Simulation summary

rev-vdW-DF2 gives the conversion of adsorbed Pt(CH3)2 and adsorbed oxygen into adsorbed Pt(CH2)(CH3) and adsorbed OH on Pt(111) a C-H distance in the transition state (breaking bond) of 1.26 Å, a H-O distance in the transition state (forming bond) of 1.50 Å, a magnitude of the transition state's imaginary frequency (rigid slab) of 847 cm-1, a net Bader charge on the adsorbate in the transition state of -0.43 e and a zero-point correction to the forward barrier of -0.16 eV.
rev-vdW-DF2 gives the reaction Al(CH3CH(CH2)CH3)Br2* → Al(CH3CH(CH2)CH3)Br* + Br* on Al-terminated γ-TiAl(110) a Al-Br distance in the transition state (breaking bond) of 3.22 Å, a magnitude of the transition state's imaginary frequency (rigid slab) of 35 cm-1, a net Bader charge on the adsorbate in the transition state of -1.26 e and a zero-point correction to the forward barrier of 0.00 eV.
r2SCAN+rVV10 gives a freestanding HfO2 membrane with (011) faces and 6 cation layers, derived from the polar oIII polymorph (Pca2_1) (Ps along c, 1 × (F⁻ adsorbed on the + face, F replacing O on the − face) per cell of area 37 Å²) (remark: not checked against measurements) a surface energy (mean of both faces, relative to the crystal and free HF and H2O at 0 K) of 1.27 J/m2, an energy relative to the bulk monoclinic (P21/c) phase and free HF and H2O at 0 K of 534.4 meV per cation, an energy of the crystal that it was cut from relative to the bulk monoclinic (P21/c) phase of 44.8 meV per cation, an energy change from the bare film (per pair of charges put on the faces, taking up HF and giving off H2O, negative if favorable) of -4.453 eV, a vacuum level at the polarization's positive face minus that at its negative face of 1.96 eV and a change in ionisation energy from the bare film (from the bulk band edge, mean of both faces) of 1.04 eV.
r2SCAN with HSE06 band edges gives arsenic on the niobium site (As(Nb)) in ζ-niobium pentoxide (remark: the host's gap is unsure; the carriers probably lie mostly on the host's atoms) a transition level above valence band (0/-2) of 3.21 eV and a transition level below conduction band (0/-2) of 0.86 eV.
r2SCAN on HSE06 geometries predicts that Zr on Al's site in alpha-Al2O3 (space group R-3c) (charge -1, spin 1, about C3 symmetry, nucleus: O with 4 Al at 1.84 to 2.00 Å, 3.2 Å from the atom with the most spin, mean of 3 alike) (remark: in a test radical the isotropic part was over 25% off the all-electron value) has an isotropic ¹⁷O hyperfine coupling a of -6.89 MHz and an axial ¹⁷O hyperfine coupling b (A∥ = a + 2b) of -0.85 MHz.
r2SCAN+rVV10 gives a C atom (in C4H12NSi; bonded to 2 H, N and C; one of 2 alike) of the adsorbed product of the step O-H* + SiH2(NEt2)2 → O-SiH2(NEt2)* + HNEt2 on monoclinic ZrO2(-111) hydroxylated to 4.5 bridged OH groups/nm² (adsorbed at an areal density of 0.75/nm²) (remark: the product may have lower forms) a shortest bond length C-H of 1.09 Å, a longest bond length C-H of 1.10 Å, a bond length C-N of 1.48 Å, a bond length C-C of 1.52 Å and a height above the adsorbate-free surface's top heavy atom of 2.4 Å.
ωB97M-V//ωB97X-D3(BJ) gives the gas-phase reaction HfCl4 + SiH(OSiH3)3 → Hf(Si(OSiH3)3)Cl3 + HCl (second reactant: a molecular model of a hydride; surface modeled: silica) (remark: not checked against measurements; the new group bends back onto the metal, which a surface may not allow) a reaction enthalpy at 298 K of 219.2 kJ/mol, a Gibbs energy of reaction at 100 °C and 1 bar of 224.4 kJ/mol, a Gibbs energy of reaction at 200 °C and 1 bar of 226.6 kJ/mol, a Gibbs energy of reaction at 300 °C and 1 bar of 228.7 kJ/mol and a Gibbs energy of reaction at 400 °C and 1 bar of 230.8 kJ/mol.
LAK gives LuAlSi (space group No. 63) (r²SCAN meta-GGA geometry, axes labelled b, c, a from longest to shortest) a product ρλ of resistivity and mean free path (constant mean free path, along a) of 12.4 ×10⁻¹⁶ Ω m², a product ρλ of resistivity and mean free path (constant mean free path, along b) of 30.4 ×10⁻¹⁶ Ω m², a product ρλ of resistivity and mean free path (constant mean free path, along c) of 20.6 ×10⁻¹⁶ Ω m² and a product ρλ of resistivity and mean free path (constant mean free path, from the conductivity's mean over directions) of 18.5 ×10⁻¹⁶ Ω m².
optB88-vdW//r2SCAN+rVV10 gives the reaction O-H* + Ru(tmm)(CO)3 → O-Ru(CO)3(tmm·H)* (Ru(tmm)(CO)3 = tricarbonyl(trimethylenemethane)ruthenium) at a full inhibitor layer of (dimethylamino)trimethylsilane (bound by SiMe3(NMe2) + H* → SiC3H9* + C2H7N; 2.5 per nm²) on Ru(0001) surface covered by disordered RuO2 with 3.8 OH/nm² (Ru native-oxide model) (cell footprint 1.57 nm²) (remark: not checked against measurements; a surface atom is drawn up, over an unknown barrier; its electronic state is in doubt; one patch of a glass that a learned potential made) a reaction energy (from the separated reactants to the adsorbed products) of 0.58 eV.
transition-state theory on rev-vdW-DF2//r2SCAN+rVV10 predicts that the reaction O-H* + RuO4 → O-RuO3(OH)* at a full inhibitor layer of 2,2,6,6-tetramethyl-3,5-heptanedione (enol) (bound by Hthd + OH* → C11H19O2* + H2O; 1.4 per nm²) on non-crystalline SiO2 with 4.1 surface OH groups per square nanometer (at a gas pressure of 10 Pa, in a 1.45 nm² simulation cell) (remark: not checked against measurements; one patch of a glass that a learned potential made; the product can fall back, so it assumes a further step that takes 1 s; the reference layer relaxed to a lower form; the slab has a lower form; with estimated vibrations) has a log10 of the net rate per site in s⁻¹, ignoring competing reactions (150 °C) of -21.6, a log10 of the net rate per site in s⁻¹, ignoring competing reactions (250 °C) of -19.8 and a log10 of the net rate per site in s⁻¹, ignoring competing reactions (350 °C) of -18.6.
ωB97M-V//ωB97X-D3(BJ) gives the gas-phase dissociative electron attachment e⁻ + NH2Cl → NH2⁻ + Cl (remark: not checked against measurements) a thermochemical threshold energy at 0 K of 1.94 eV.
DD-RSH-CAM gives Cr on Si's site in beta-Si3N4 (space group P63/m) a distance from the Cr atom to its nearest neighbour, N (charge -2) of 1.96 Å and a displacement of the Cr atom from the lattice site (charge -2) of 0.05 Å.
transition-state theory on ωB97M-V//r2SCAN+rVV10 gives the reaction N-H* + Hf(MeCp)2Me2 → N-Hf(MeCp)2Me* + CH4 (with that N pulled off the surface in the product's settled form, so that the unit has no bond to the surface; Hf(MeCp)2Me2 = dimethylbis(methylcyclopentadienyl)hafnium) on AlN(0001) with every outermost Al atom capped, 75% by NH2 and 25% by NH3 (at a gas pressure of 10 Pa, in a 1.00 nm² simulation cell) (remark: not checked against measurements; a product has no bond to the surface, and might desorb; the polar slab has an unscreened field) a Arrhenius activation energy of desorption of the gaseous product (250 °C) of 0.16 eV and a log10 of the rate constant of desorption of the gaseous product in s⁻¹ (250 °C) of 11.5.
PBEsol ΔSCF on r2SCAN+rVV10 geometries gives a C atom (bonded to 3 H and N; one of 6 alike) of intact adsorbed SiH(NMe2)3 on NiAl(110) (clean surface) (adsorbed at an areal density of 1.08/nm²) (remark: not checked against measurements; at best metastable, as a reacted form is lower; the hole is probably overscreened in this small cell) a core-level C 1s binding-energy shift (relative to C bonded to 3 H and N in gaseous SiH(NMe2)3, after adding the adsorbate-free surface's work function) of -0.13 eV.
DD-RSH-CAM predicts that F on O's site in Dy2O3 (space group Ia-3) (remark: a lower state may be missing; this method missed its lab check on levels) has a zero phonon line (hole capture at charge 0) of 5.95 eV, a relaxation energy (hole capture at charge 0) of 1.27 eV, a mean phonon energy (hole capture at charge 0) of 48 meV, a lower bound on the Huang Rhys factor (hole capture at charge 0) of 26.3, a classical barrier to nonradiative capture (hole capture at charge 0) of 4.31 eV and an emission peak if radiative (hole capture at charge 0) of 4.68 eV.
optB88-vdW//rev-vdW-DF2 gives Ru(CH3)Cp(CO)2 adsorbed on Ru(0001) (remark: the same calculation in rev-vdW-DF2 missed its lab check) an adsorption energy (negative if bound) of -2.64 eV and a formation energy (against Ru(s), CH4(g), H2O(g) and H2(g)) of 7.66 eV.
r2SCAN+rVV10 on rescaled rev-vdW-DF2 geometries gives Sb in place of one Al atom 2.4 Å below the Al(111) surface (remark: the same calculation in rev-vdW-DF2 missed its lab check on pure metals) a substitution energy (Sb taken from gaseous SbH3 minus 3/2 H2, Al returned to solid Al) of -0.18 eV and a segregation energy (from the like site 4.7 Å deep, negative if this site is favored) of -0.08 eV.
r2SCAN-D4//ωB97X-D3(BJ) gives the gas-phase dissociative ionization e⁻ + GaBr3(C2H4) → GaBr2(C2H4) + Br⁺ + 2 e⁻ (remark: not checked against measurements) a thermochemical threshold energy at 0 K of 15.20 eV.
r2SCAN-D4//ωB97X-D3(BJ) gives gaseous Me2S2 (name: dimethyl disulfide) (remark: not checked against measurements) an anion vertical detachment energy of 1.78 eV.
optB86b-vdW on r2SCAN geometries gives dissolved Al in Nb4N3 (space group I4/mmm) (rich limits set by the pure elements or spontaneous vacancies, ignoring other compounds) (remark: not checked against measurements) an equilibrium activation energy of diffusion as an interstitial, from its most stable site (Nb-rich) of 6.93 eV and an equilibrium activation energy of diffusion as an interstitial, from its most stable site (N-rich) of 8.94 eV.
r2SCAN+rVV10 gives an O atom (in C5MoO5; bonded to C and Mo) of reacted Mo(CO)6 (split into C5MoO5 (on Al and Ru) and CO (on Al and Ru)) on bare RuAl(110) (coverage 1.00 per nm²) (remark: other products may be lower) a bond length O-C of 1.22 Å, a bond length O-Mo of 2.33 Å and a height above the adsorbate-free surface's top heavy atom of 2.7 Å.
HSE06 on r2SCAN+rVV10 geometries predicts that a 4-layer stack of MoSi2N4 in AbBcBbA BcCaCcB CaAbAaC AbBcBbA stacking (stacking order: bottom → top, anions: uppercase) (remark: not checked against measurements) has a calculated band gap of 1.99 eV.
ωB97M-V/SMD//B3LYP-D4 with no outer waters gives the aqueous equilibrium [Bi(H2O)8]³⁺ + F⁻ ⇌ [BiF(H2O)7]²⁺ + H2O (remark: this method missed its lab check; the method's mean absolute error on like measurements is 8.1 log units) a log10 of the binding constant at 25 °C of 21.2 and a standard Gibbs energy of reaction at 25 °C of -120.8 kJ/mol.
transition-state theory on optB88-vdW//r2SCAN+rVV10 gives (cyclopentadienyl)trimethoxohafnium adsorbed on non-crystalline Ta2O5 with 4.7 surface OH groups per square nanometer (cell footprint 1.27 nm²) (remark: not checked against measurements; includes a rearrangement of the surface; one patch of a glass that a learned potential made; the slab has a lower form) a Arrhenius activation energy of molecular desorption (250 °C) of 2.03 eV, a log10 of the rate constant of molecular desorption in s⁻¹ (150 °C) of 0.3, a log10 of the rate constant of molecular desorption in s⁻¹ (250 °C) of 4.9, a log10 of the rate constant of molecular desorption in s⁻¹ (350 °C) of 8.1 and a log10 of the rate constant of molecular desorption in s⁻¹ (450 °C) of 10.3.